Calculated properties

Cd₂SbI, two-dimensional crystal; DFT (PBE); energy of formation -0.25 eV/atom
K₅Cl₄I in P4/mmm, No. 123; PET-OMAD-S (machine-learned potential); energy of formation -1.78 eV/atom
Zr₅C₂N₃ in R3̄m, No. 166; MACE-MPA-0 (machine-learned potential); energy of formation -1.43 eV/atom
In₂ZnSiO₆ in P6̄m2, No. 187; PBEsol+D3(BJ); energy of formation -1.80 eV/atom
Pb₅C₄Ge in R3m, No. 160; MACE-MPA-0 (machine-learned potential) (remark: doubtful: it includes the strain energy of another functional's geometry); energy of formation 1.24 eV/atom
Sn₄S₅Se₃ in Cm, No. 8, Cm-ordered, unlike-pair fraction 54%; PBE+D3 (remark: doubtful: it includes the strain energy of another functional's geometry); energy of formation -0.44 eV/atom
MgZn2O3 in P3m1; DFT (LDA); energy of formation -2.14 eV/atom
BiSb in R3m; rSCAN (remark: doubtful: it includes the strain energy of another functional's geometry); energy of formation 0.00 eV/atom
Mn₅FeSn₂ intermetallic in Amm2, No. 38; DFT (PBE); energy of formation 0.11 eV/atom
W₂GeSi₃ in Pm, No. 6; DFT (r2SCAN); energy of formation -0.18 eV/atom
CaSrTi₂O₆ (calcium strontium titanium oxide) in Fm3̄m, No. 225; revPBE (remark: doubtful: it includes the strain energy of another functional's geometry); energy of formation -2.90 eV/atom
La₃CoSnO₈ (lanthanum cobalt tin oxide) in Cmcm, No. 63; PBE+U; energy of formation -2.94 eV/atom
InScZnO₄ (indium scandium zinc oxide) in R3m, No. 160; DFT (LDA); energy of formation -2.52 eV/atom
Pt₂Ti₂GeSi in P4̄m2, No. 115; DFT (PBEsol); energy of formation -0.94 eV/atom
ZrWN₂ (zirconium tungsten nitride) in P3̄m1, No. 164; DFT (PBE); energy of formation -0.77 eV/atom
HoFeCo₃B (holmium iron cobalt boride) in P6/mmm, No. 191; DFT (PBE); energy of formation -0.34 eV/atom
CuAl2-type NiTa₂; DFT (r2SCAN); energy of formation -0.24 eV/atom
TaNb₃P₄ (tantalum niobium phosphide) in C2, No. 5; WC; energy of formation -1.08 eV/atom
In₆Se₇ (indium selenide) in P2₁/m, No. 11; PET-OMAD-S (machine-learned potential); energy of formation -0.47 eV/atom
MgZnO₂ (magnesium zinc oxide) in P3m1, No. 156; vdW-DF-C09 (remark: doubtful: it includes the strain energy of another functional's geometry); energy of formation -2.24 eV/atom
WZr₃Te₈ (tungsten zirconium telluride) in Imm2, No. 44; PET-OMAD-S (machine-learned potential) (remark: doubtful: it includes the strain energy of another functional's geometry); energy of formation -0.58 eV/atom
PdCuNiSn intermetallic in F4̄3m, No. 216; DFT (PBEsol); energy of formation -0.17 eV/atom
GaSb₂P₃ in I4̄m2, No. 119; PET-OMAD-S (machine-learned potential); energy of formation 0.22 eV/atom
Pr₃Co₆Cd₂ intermetallic in Im3̄m, No. 229; DFT (PBE); energy of formation 0.06 eV/atom
zinc(II) oxide in P4/nmm, No. 129; PBE+D3(BJ); energy of formation -1.00 eV/atom; vs observed: ZnO (wurtzite, P63mc): formation enthalpy = -83.17 kcal/mol
NaSbTe₂ in R3̄m, No. 166; DFT (r2SCAN) (remark: doubtful: it includes the strain energy of another functional's geometry); energy of formation -0.53 eV/atom
InSbPAs in Pmm2; MACE-MPA-0 (machine-learned potential); energy of formation 0.04 eV/atom
rubidium lead triiodide in Pnma, No. 62; PET-OMAD-S+D3(BJ) (machine-learned potential); energy of formation -1.30 eV/atom
LaLuGa₂O₆ (lanthanum lutetium gallium oxide) in P4/mmm, No. 123; MACE-MPA-0 (machine-learned potential); energy of formation -2.63 eV/atom
PdGeAs in F4̄3m, No. 216; DFT (r2SCAN); energy of formation -0.12 eV/atom
Ga₃AlP₃As in Cm, No. 8; PBE+D3(BJ) (remark: doubtful: it includes the strain energy of another functional's geometry); energy of formation -0.41 eV/atom
Sc2AlGaN4 in P-1, P-1 order with 60% unlike pairs; DFT (PBE); energy of formation -1.18 eV/atom